DFT results

MgZn7O8 [Cm], Zn vacancy, site 2a at 0.09 0 0.67 by r2SCAN with HSE06 band edges => no. of unpaired e⁻ (charge -1) 1, no. of unpaired e⁻ (charge -2) 0.00